DFT results

We ran DFT (r2SCAN) on interstitial H (charge -1; with two electrons trapped on metals) in melt-quenched amorphous InGaZnO<sub>4</sub> (quench rate 270 K/ps) (remark: not checked against measurements; a learned potential made the glass; with the core hole its sign may differ; some sites may ionize in a larger cell; some sites aren't minima in HSE06; most sites include a lasting rearrangement of the glass; most sites are probably less stable than at charge +1) and found that its initial-state O 1s ΔBE scatter (1σ) among 34 sites, each averaged over O within 4 Å of the defect excluding hydroxyl O, relative to the same atoms without the defect is 0.12 eV.